DFT results

magnesium silicide (Mg₃Si₂) (P4₃2₁2), (100) surface plane, 10.4 Å thick layer by DFT-LDA -> density of electronic states g(E) within roughly 0.2 eV on either side of the Fermi level 0.276 states/eV per atom
Pd-Au-Ag-In compound PdAuAgIn (P4₂/mmc), neutral Au antisite on the In site, 32-atom simulation cell, with respect to the elemental phases by BEEF-vdW (remark: doubtful: it includes the strain energy of another functional's geometry) -> formation energy 0.18 eV